Computed values

crystal; case; functional; remark; result
NH2/NH-terminated β-Si3N4(0001) (6.0 and 6.0 nm⁻², respectively); "etch step (*N)SiF3 + HF(g) + HF(g) → *NH + HF(g) + SiF4(g) (HF breaking the last Si-N back bond, with a second HF as the proton's relay; once the site has reacted with 2 HF; the site also has a dative bond), simulation cell with a 1.50 nm² cross-section parallel to the surface"; RPBE//r2SCAN+rVV10; "not checked against measurements; the reference surface relaxed to a lower form"; "E_rxn, isolated reactants to isolated products -1.24 eV; reaction energy from the separated reactants to the adsorbed products, before desorption -1.46 eV; total desorption energy of both gaseous products 0.21 eV"
SiHCl3 on the Si-terminated CoSi2(111) surface with a precoverage of 4.0 Cp per nm²; 1.49 nm² of surface per periodic cell; optB88-vdW//rev-vdW-DF2; "the same calculation in rev-vdW-DF2 missed its lab check on clean surfaces; the layer has a lower arrangement that the search missed"; Ead (negative = bound) -0.60 eV